DFT results

Compound  Case  Theory  Remark  Reaction enthalpy ΔH at T = 298 K [eV]
MoCl4 (g) + 2 HCHO (g) = Mo (s) + 2 CO (g) + 4 HCl (g)  -  ωB97M(2) with measured sublimation enthalpies  the same calculation in ωB97M-V missed its lab check  -0.36
reaction 4/3 AlH3(N(CH3)3)(g) + RuCl4(g) → Ru(s) + 4/3 AlCl3(g) + 4/3 N(CH3)3(g) + 2 H2(g)  -  ωB97M-V with measured sublimation enthalpies  this method missed its lab check  -6.99
reaction Rh(C2H4)2Cp(g) + 1/2 H2(g) → Rh(s) + CpH(g) + 2 C2H4(g)  -  ωB97M(2) with measured sublimation enthalpies  the same calculation in ωB97M-V missed its lab check  0.46
the reaction Ir(MeCp)(chd)(g) + 12 NH3(g) → Ir(s) + 12 HCN(g) + 39/2 H2(g)  chd: 1,3-cyclohexadiene  ωB97M(2) with measured sublimation enthalpies  the same calculation in ωB97M-V missed its lab check  21.21